Calculated properties

Crystal  Symmetry  System  Method  Result  expt.
NaCl (sodium chloride)  -  (110) surface, thickness t = 5.9 Å  r2SCAN+D3(BJ)  ionization potential 6.37 eV  NaCl (Fm-3m): ionisation energy 8.54 eV (photoelectric threshold)
ZnCdC2O6  R-3  -  GLLB-SC  harmonic average of the effective mass of holes over crystal directions 2.014 mₑ  -